DFT results

gaseous IrHF, name: fluorohydridoiridium; ωB97M-V//ωB97X-D3(BJ) (remark: a ground state's spin is unsure); energy change of the cation on relaxation from the neutral geometry -0.18 eV
all-amorphous HfO$_{2}$-on-InGaZn$_{4}$O$_{7}$ stack, O atom (bonded to 1 Zn at 1.96 Å and 2 Hf at 2.05 to 2.24 Å; 0.1 Å into the amorphous InGaZn4O7 from the interface) in a stack; HSE06 (remark: one small model of the interface); ground-state IAO charge of O -1.00 e
Cl adatom on a bare IrO$_{2}$(110) slab, coverage of 0.83 nm⁻²; RPBE (remark: the same calculation in r2SCAN+rVV10 missed its lab check; the thin slab distorts); adsorption energy (negative if bound) -2.84 eV; adsorption energy per half Cl$_{2}$ molecule consumed, free Cl$_{2}$ as reference -1.55 eV
ZrF$_{3}$ + F channel of gas-phase ZrF$_{4}$ dissociation; r2SCAN-D4//ωB97X-D3(BJ) (remark: not checked against measurements); dissociation energy at 0 K 6.71 eV
Si(100)-(2×1), with one Cl on each dimer atom, etch step Cl2(g) → Cl (near the surface, with no covalent bond to it) + Cl (on a further Si), with none of the surface's bonds parted (the first reaction of Cl2 near the Si-Ge back bond of (*Ge)SiCl3; once the site has reacted with 2 Cl2; Ge in place of two of the site's Si neighbours), 1.18 nm² cell; r2SCAN+rVV10 (remark: this method missed its lab check on barriers; a higher saddle may lie on the way; another bond may react more easily; includes the strain of a crowded layer); E$_{a}$ from the adsorbed state 1.21 eV; ΔE$_{TS}$ (relative to the separated reactants) 1.02 eV; highest overall barrier between any state and a later state on the energy profile 1.21 eV
neutral He atom interacting with a neutral Cs atom in vacuum, lowest electronic state found, relative to the separated-atom limit; scalar-relativistic PBE0 (remark: not checked against measurements); V(r = 1.4 Å) 9.390 eV; V(r = 1.5 Å) 6.884 eV; V(r = 1.6 Å) 5.021 eV; V(r = 1.8 Å) 2.631 eV; V(r = 2 Å) 1.365 eV; V(r = 2.2 Å) 0.715 eV
gaseous Si(CF3)F2, name: difluoro(trifluoromethyl)silicon; ωB97M-V without VV10//ωB97X-D3(BJ) (remark: not checked against measurements); isotropic static electronic polarizability 6.39 Å^3
an O vacancy with added 2 H near the interface of amorphous Al2O3 on bixbyite In2O3(001), 4.7 Å into the bixbyite In2O3 from interface 1; HSE06 (remark: one site in one model; the passivant doesn't stay bonded at the defect); M$_{tot}$ (spin) for charge state +3 1 Bohr magnetons; maximum on-site spin moment from Hirshfeld partitioning, on In, charge state +3 0.12 Bohr magnetons
amorphous Al$_{2}$O$_{3}$ surface bearing 7.2 OH groups per nm², reaction MoCl5 → MoCl4* + Cl* at a full inhibitor layer of benzotriazole (bound by benzotriazole + OH* → C6H4N3* + H2O; 3.6 per nm²), 10 Pa gas pressure, 1.11 nm² cell; transition-state theory on rev-vdW-DF2//r2SCAN+rVV10 (remark: not checked against measurements; a structure isn't fully relaxed; from a constrained structure, not a true saddle; one patch of a glass that a learned potential made; the final products' energy is unknown; the slab has a lower form; the top may be a constrained point on the way into the layer; with estimated vibrations); log10(r$_{net}$ / s⁻¹) per site at 250 °C, competing reactions neglected -32.4; log10(r$_{net}$ / s⁻¹) per site at 400 °C, competing reactions neglected -25.7; log10(r$_{net}$ / s⁻¹) per site at 550 °C, competing reactions neglected -21.5
clean wurtzite ZnO(10$\bar{1}$0) surface, etch step CH3Cl(g) → CH3 (on 1 O) + Cl (on 2 Zn) (CH3Cl breaking its C-Cl bond), supercell cross-section 1.34 nm²; RPBE//r2SCAN+rVV10 (remark: not checked against measurements); E$_{a}$ (from the adsorbed state) 1.28 eV; ΔE$_{TS}$ vs. isolated reactants 1.17 eV; E$_{a}$ (reverse) 1.93 eV
diamond-cubic Ge [Fd-3m], interstitial Ti, net spin 2 μB at charge +2 and 3 μB at charge +1; r²SCAN (remark: one charge would lose its carrier to a band; such values missed their lab check); emission linewidth at 0 K for electron capture by the +2 charge state 0.07 eV
hcp Ru (11$\bar{2}$7)[1$\bar{1}$00] symmetric tilt boundary; PBEsol + Landauer transport (remark: the same calculation in r2SCAN missed its lab check); ASR (area-specific resistance) 0.741 fΩ m²; average electron reflection coefficient 56.5 %; Landauer conductance per unit area 0.7625 ×10¹⁵ S/m²
amorphous Ga-Zn oxide (Ga:Zn = 5:1), O atom (neighbours Ga at 1.84 Å (which has 4 O), Ga at 1.89 Å (3 O), Ga at 1.94 Å (5 O); 2.78 Å from the defect) at an O vacancy (charge +1; the missing O was bonded to 3 Ga; nearest metals Ga at 1.6 Å, Ga at 2.3 Å, Ga at 2.5 Å, Ga at 2.9 Å and Ga at 3.3 Å); LAK on r2SCAN geometries (remark: a learned potential made the glass; it may ionize in a larger cell; this form is never the stable one in HSE06); s-orbital spin population in the atom's PAW sphere 0.007 electrons; α minus β p-electron population in the atom's PAW sphere 0.031 electrons
2H-WSe$_{2}$ [#194], point defect $\mathrm{Sr_{W}}$; G0W0@r2SCAN + r2SCAN+rVV10 relaxation energies (remark: not converged with the cell's size; not checked against measurements); (0/1-) charge transition level above the VBM 0.27 eV
surface reaction MoO(NH)Cl$_{2}$(ads) → MoO(NH)Cl(ads) + Cl(ads) on the Mo/N-terminated (001) plane of β-Mo$_{2}$N; harmonic transition-state theory on rev-vdW-DF2 (remark: this method missed its lab check on barriers; the program warned about an electronic state); 200 °C forward rate constant, log10(k/s⁻¹) 9.0; 300 °C forward rate constant, log10(k/s⁻¹) 9.7; 400 °C forward rate constant, log10(k/s⁻¹) 10.2; log10 of the reverse reaction rate per site in s⁻¹ at unit coverages and 300 °C 11.9
TiCp2 adsorbed on Al-terminated Al3Ti(110); r2SCAN+rVV10//rev-vdW-DF2 (remark: the same calculation in rev-vdW-DF2 missed its lab check; a bond is so stretched that an adsorbate may be little more than its pieces; some starts fell apart, so it may be short-lived); E$_{f}$ [reference phases: Ti(s), CH$_{4}$(g), H$_{2}$(g)] 10.84 eV
amorphous InGaZnO4, O atom (bonded to 1 In and 2 Ga at 1.83 to 2.20 Å), defect-free, quenched sample 3; LAK on r2SCAN geometries (remark: such values missed their lab check; a learned potential made the glass); electric quadrupole coupling constant C_Q of the O-17 nucleus 4.62 MHz
reaction SiH2Br* → SiHBr* + H* on Si-terminated ZrSi2(021) (axes c < a < b); harmonic transition-state theory on optB88-vdW//rev-vdW-DF2 (remark: the same calculation in rev-vdW-DF2 missed its lab check on barriers); 200 °C forward rate constant, log10(k/s⁻¹) 7.1; 300 °C forward rate constant, log10(k/s⁻¹) 8.1; 400 °C forward rate constant, log10(k/s⁻¹) 8.8; log10 of the reverse reaction rate per site in s⁻¹ at unit coverages and 300 °C 5.5
PtSbS [P213], r2SCAN structure; r2SCAN+SOC + Boltzmann transport with a constant mean free path (remark: the same calculation in r2SCAN missed its lab check; the mean Hall coefficient's sign depends on the scattering that is assumed); low-field Hall coefficient R$_{0}$ at T = 295 K 3.96 ×10⁻¹⁰ m³/C
an O vacancy holding two H in amorphous Ga-Zn oxide (Ga:Zn = 1:2), Fermi level at the conduction band minimum, against ½O2 and ½H2; HISS (remark: a learned potential made the glass; not checked against measurements); σ of the defect formation energy E^f over all sampled sites for q = +2 0.75 eV; σ of the defect formation energy E^f over all sampled sites for q = 0 0.41 eV
gas-phase dissociation pyrimidine → C4H3N2 (SMILES [c]1cncnc1) + H; PBE0-D3(BJ)//ωB97X-D3(BJ) (remark: not checked against measurements); dissociation energy at 0 K 4.73 eV
reaction chain-C6* → 2 CCC* on Al-terminated γ-TiAl(110), chain-C6: a chain of bare carbon atoms; RPBE//rev-vdW-DF2; forward activation barrier from the adsorbed reactant 1.42 eV
4H-SiC, point defect $\mathrm{Ru_{Si}}$, lowest-energy configuration for each charge state; r²SCAN (remark: not checked against measurements); relaxation volume in charge state 0 5.2 Å^3; slope of the defect formation energy versus biaxial strain in the (001) plane (tensile positive) for charge state 0 -132 meV/%; dE_f/dε (uniaxial stress ∥ [100], tensile ε > 0, q = 0) -53 meV/%
β-Si$_{3}$N$_{4}$(0001) with NH$_{2}$ and NH coverages of 6.0 and 6.0 nm⁻², band of the antisymmetric N-H stretch of weakly hydrogen-bonded NH2 bonded to Si (2 modes per cell) at the reacting site before the step N-H* + SiMe3Cl → N-SiMe2Cl* + CH4, supercell cross-section 1.5 nm²; HSE06-D3(BJ); mean length of the bonds involved in the stretch 1.009 Å
second transition state in the aqueous cleavage of the In-O bond of In(OH)2(H2O)-OZn(OH)(H2O)2 (a cluster model of an oxide of In, Ga, Zn or Sn, such as IGZO or ITO) by HF2⁻, 3 further explicit waters, etchant at 1 mol/L, a path on which the metal first binds the new group; at this point: In-F forms; B3LYP-D4/C-PCM; distance between the central In and the leaving O 2.172 Å; imaginary frequency (absolute value) 79 cm^-1; In-F distance (forming bond) 3.042 Å; angle between the incoming and leaving groups at the reaction center 88 deg
aqueous oxidation of the Si-As bond of Si(OH)3-AsH2 (a cluster model of arsenic-doped silicon) by H2O2, 1 M etchant, +3 explicit H2O, multi-step oxidation; LC-ωPBE-D3(BJ)/SMD//B3LYP-D4 (remark: this method missed its lab check); free energy of the pre-reaction complex with respect to the isolated reactants at 25 °C 17.7 kJ/mol; Gibbs free energy of the first intermediate (adduct) relative to the separated reactants at 25 °C 74.7 kJ/mol; ΔG(separated reactants → adduct Int2) at 25 °C 60.1 kJ/mol; Gibbs energy of the third transition state relative to the separated reactants (As-O forms, Si-As breaks, O-O breaks and H transfer, 25 °C) 110.3 kJ/mol; relative Gibbs energy of the post-reaction complex (25 °C, separated reactants as zero) -377.0 kJ/mol
gaseous IrF2(OH), name: difluoro(hydroxo)iridium; ωB97M-V without VV10//ωB97X-D3(BJ) (remark: not checked against measurements); isotropic static electronic polarizability 6.36 Å^3
pristine Mo(110), phenol adsorbed, simulation cell cross-section 1.12 nm²; RPBE//r2SCAN+rVV10 (remark: not checked against measurements); energy change on adsorption of the intact molecule (negative if bound) -0.88 eV
NbSi2 [P6222], Pt on Nb's site; LAK + defect scattering theory (remark: not checked against measurements); Tr(Δρ$_{0}$)/(3c) (c → 0) 81.2 μΩ cm per at.%
amorphous SiO2 with 4.1 F per nm², tricarbonyl(trimethylenemethane)ruthenium adsorbed, 1.45 nm² cell; r2SCAN+rVV10 (remark: one patch of a glass that a learned potential made; the slab has a lower form); shortest hydrogen–fluorine distance, from the molecule to the surface 2.26 Å; net molecular charge in the adsorbed state (Bader partitioning) 0.02 e
Ta(NMe2)5 adsorbed on bare monoclinic ZrO2(-111), not dissociated, surface concentration 0.75E14 cm-2; r2SCAN+rVV10 (remark: not checked against measurements; partly dissociated, with a bond stretched by over 18%); adsorption energy (negative if bound) -2.38 eV
SiH3(NEt2) adsorbed on hydroxylated monoclinic HfO2(-111), with 2.3 terminal OH and 2.3 bridging OH per nm², not dissociated, surface concentration 0.76E14 cm-2; HSE06-D3//r2SCAN+rVV10 (remark: not checked against measurements); adsorption energy (negative if bound) -1.75 eV